According to DFT (r2SCAN), Ga2Pt8Cr (space group C2/m, no. 12) has a DOS at the Fermi level of 0.72 per eV per atom.

At the hybrid DFT (HSE06) level, Y4SiTe2S (space group P2/m) shows a theoretical band gap E_g of 0.00 eV.